Simulation summary

Within rev-vdW-DF2, N$_{2}$H$_{4}$* → 2 NH$_{2}$* on CH$_{2}$CHCHCH$_{2}$-precovered Mo(110) (1.8 CH$_{2}$CHCHCH$_{2}$/nm²) (surface cell area 1.12 nm²) (remark: this method missed its lab check on clean surfaces' barriers; the layer has a lower arrangement that the search missed; any barrier to entering the layer is left out) is found to have an apparent activation energy relative to the gas-phase reactant of -1.13 eV. the step Ru(p-cymene)(C6H8)* → Ru(cyclo-C(CH(CH$_{2}$)(CH$_{3}$))CHCHC(CH$_{3}$)CHCH)(C6H8)* + H* on Ru(10-15) + 5.9 NH/nm² (1.69 nm² cell, chd: 1,3-cyclohexadiene, cymene: p-cymene) was studied in r²SCAN+rVV10//rev-vdW-DF2 (remark: the same calculation in rev-vdW-DF2 missed its lab check on clean surfaces' barriers; the layer rearranges into a higher form than its reference, and a lower one may exist; the search may have missed a lower arrangement of the layer; a lower path, on which other bonds change too, may exist), where its apparent activation energy relative to the gas-phase reactant equals -1.95 eV and its transition-state energy relative to that on the clean surface, both referenced to the gas phase equals 3.79 eV. the reaction AlCpI2* → AlI2* + (Cp)* on Al/Rh-terminated RhAl(110) was studied in optB88-vdW//rev-vdW-DF2 (remark: the same calculation in rev-vdW-DF2 missed its lab check; the barrier may be far too high, as the path may not begin at the reactant's lowest pose; only an estimate, as no saddle converged), where its apparent activation energy relative to the gas-phase reactant equals -2.64 eV. the reaction Ni(CH2CHCH2)(Cp)* → Ni(CH2CHCH2)* + (Cp)* on Ni-terminated δ-Ni2Si(100) (axes b < a < c) precovered with 4.8 I per nm² (surface cell area 1.05 nm²) was studied in RPBE//rev-vdW-DF2 (remark: the layer rearranges into a higher form than its reference, and a lower one may exist), where its apparent activation energy relative to the gas-phase reactant equals 2.79 eV. Within RPBE//rev-vdW-DF2, the reaction Sc(N(CH3)2)3* → Sc(CH3NCH2)(N(CH3)2)2* + H* on Al/Sc-terminated Al3Sc(111) precovered with 10.3 H per nm² (2.03 nm² cell) is found to have an apparent activation energy relative to the gas-phase reactant of 1.11 eV and a transition-state energy relative to that on the clean surface, both referenced to the gas phase of 0.94 eV. Within RPBE//rev-vdW-DF2, Co(CO)$_{3}$(NO)(ads) → Co(CO)$_{3}$(ads) + NO(ads) on the Si-terminated (111) surface of CoSi$_{2}$ at a CH$_{3}$ precoverage of 5.4 nm⁻² (surface cell area 1.12 nm²) (remark: the surface itself rearranges; any barrier to entering the layer is left out) is found to have an apparent activation energy relative to the gas-phase reactant of 1.12 eV. the dissociation of adsorbed SiH$_{3}$N(CH$_{3}$)$_{2}$ into adsorbed SiH$_{2}$N(CH$_{3}$)$_{2}$ and H on Br-covered, Si-terminated tetragonal WSi$_{2}$(112) (6.4 Br nm⁻²) (surface cell area 1.24 nm²) was studied in optB88-vdW//rev-vdW-DF2 (remark: the same calculation in rev-vdW-DF2 missed its lab check on clean surfaces' barriers; the layer has a lower arrangement that the search missed; the surface itself rearranges; the layer rearranges into a higher form than its reference, and a lower one may exist; DFT didn't follow the whole path), where its apparent activation energy relative to the gas-phase reactant equals 0.62 eV. Within rev-vdW-DF2, the reaction SiH3CH3* → CH3* + SiH3* on Si-terminated C54-TiSi2(111) precovered with 10.3 CH3 per nm² (surface cell area 1.36 nm²) (remark: this method missed its lab check on clean surfaces' barriers; the layer has a lower arrangement that the search missed; the surface itself rearranges; counts from the reactant's rearranged layer; may include a further rebuilding of the surface; the barrier may be too low, as DFT didn't follow the whole path) is found to have an apparent activation energy relative to the gas-phase reactant of 2.75 eV. the reaction SiH$_{2}$I$_{2}$* → SiH$_{2}$I* + I* on Si-terminated NbSi$_{2}$(10-12) precovered with 3.9 N(CH$_{3}$)$_{2}$ per nm² (surface cell area 1.53 nm²) was studied in rev-vdW-DF2 (remark: this method missed its lab check on clean surfaces' barriers; the layer rearranges into a higher form than its reference, and a lower one may exist; any barrier to entering the layer is left out; only an estimate, as no saddle converged), where its apparent activation energy relative to the gas-phase reactant equals 0.35 eV. Within rev-vdW-DF2, the reaction H2* → 2 H* on Si-terminated Mo3Si(110) precovered with 17.7 H per nm² (1.35 nm² cell) (remark: this method missed its lab check on clean surfaces' barriers; the layer rearranges into a higher form than its reference, and a lower one may exist; the search may have missed a lower arrangement of the layer) is found to have an apparent activation energy relative to the gas-phase reactant of 0.33 eV and a transition-state energy relative to that on the clean surface, both referenced to the gas phase of 0.46 eV. Within rev-vdW-DF2, the reaction RhF6* → RhF5* + F* on Si-terminated MnP-type RhSi(011) (axes b < a < c) precovered with 7.6 CH3 per nm² (surface cell area 1.58 nm²) (remark: this method missed its lab check on clean surfaces' barriers; the layer rearranges into a higher form than its reference, and a lower one may exist; the search may have missed a lower arrangement of the layer; any barrier to entering the layer is left out) is found to have an apparent activation energy relative to the gas-phase reactant of -4.50 eV. Within rev-vdW-DF2, the reaction Rh(C2H4)2(acac)* → Rh(C2H4)2* + acac* on Rh(111) precovered with 11.4 Al per nm² (1.57 nm² cell, acac: acetylacetonate) (remark: this method missed its lab check on clean surfaces' barriers; the layer has a lower arrangement that the search missed; the surface itself rearranges; the search may have missed a lower arrangement of the layer) is found to have an apparent activation energy relative to the gas-phase reactant of -4.17 eV.